DFT results

Compound; Symmetry; System; Method; Result; lab value
BaPdCdGa; R3m; +2% uniaxial strain along [0001]; r²SCAN; "average DOS within approximately ±0.2 eV of the Fermi level 0.565 states/eV per atom; Fermi-surface average of vF 5.218 10⁵ m/s; E(ε) − E(0) 0.921 meV/atom; uniaxial stress (tension positive) 0.665 GPa"; -
ordered Ba0.25Sr0.5Ca0.25O; P4/mmm, No. 123; -; r²SCAN; "crystallographic density Dx 4.911 g/cm^3; mean NN distance 2.601 angstrom; unit-cell parameter a 5.202 angstrom; length of lattice vector c 5.206 angstrom; avg. distance from Sr to its 6 NNs 2.602 angstrom; avg. distance from Ca to its 6 NNs 2.602 angstrom"; -
PdNi2Al; P4/mmm, No. 123; -1.5% strain along [001], no Poisson relaxation; PET-OMat-S (machine-learned potential); lowest q = 0 optical phonon frequency ν_opt (minus sign if imaginary) 150.4 cm^-1; -
HgPbSSe; P6_3mc, No. 186; -; HSE06; volume per atom 32.4 Å³/atom; -
MgHfAgZn; F-43m, No. 216; -; r²SCAN; "lowest q = 0 optical phonon frequency ν_opt (minus sign if imaginary) 115.3 cm^-1; electronic mean free path at T = 300 K 9.141 nm"; -
ordered Sn0.5Ge0.5Te; Cm, No. 8; -; r²SCAN; enthalpy of formation -0.14 eV per atom; -
LaLuY2O6; Pm, No. 6; +1% strain along [100], no Poisson relaxation; PBEsol; "lowest q = 0 optical phonon frequency ν_opt (minus sign if imaginary) 80.01 cm^-1; average electronic part of the relative permittivity 4.636; mean long-wavelength refractive index 2.153"; -
Fe2Pd5Pt; I4/mmm, No. 139; -; PBEsol; enthalpy of formation -0.11 eV per atom; -
KNa2H3F6; C2/m, No. 12; -; PBEsol; "polycrystalline shear wave velocity 2.082 km s⁻¹; elastic-constant Debye temperature TD 293.4 K"; -
Sb2O2Se; I4/mmm, No. 139; -; MS2; volume per atom 16.5 Å³/atom; -
rock-salt CsF; Fm-3m; -; PET-OMAD-S (machine-learned potential); "longitudinal sound speed in the polycrystalline material 2.909 km s⁻¹; polycrystalline shear wave velocity 1.519 km s⁻¹; elastic-constant Debye temperature TD 170.2 K"; Debye temperature 245 K
SrZnInGa2; Imm2; -; optB88-vdW; enthalpy of formation -0.38 eV per atom; -
Ni4InSn7; P-43m, No. 215; -; PBEsol; enthalpy of formation -0.23 eV per atom; -
Ba3Sc4O9; R-3, No. 148; -; MACE-MPA-0 (machine-learned potential); volume per atom 14.9 Å³/atom; -
YScCdAg; F-43m, No. 216; -; PBEsol; volume per atom 22.2 Å³/atom; -
NbZn2Ag; P4/mmm, No. 123; -; LDA; "average DOS within approximately ±0.2 eV of the Fermi level 0.372 states/eV per atom; Fermi-surface average of vF 6.206 10⁵ m/s"; -